Computed values

r²SCAN gives one F atom captured by the C monovacancy in vanadium carbide (#225) (F coordinated by 6 V and 12 C) (remark: run without spin, though r2SCAN would give the crystal moments) a minimum F-V distance of 2.29 Å, a minimum F-C distance of 2.92 Å and a F offset from the closest perfect-lattice C position (a vacancy) of 0.00 Å.
r²SCAN predicts that one F atom captured by the N monovacancy in vanadium nitride (#187) (F coordinated by 6 V and 8 N) has a minimum F-V distance of 2.13 Å, a minimum F-N distance of 2.62 Å and a F offset from the closest perfect-lattice N position (a vacancy) of 0.00 Å.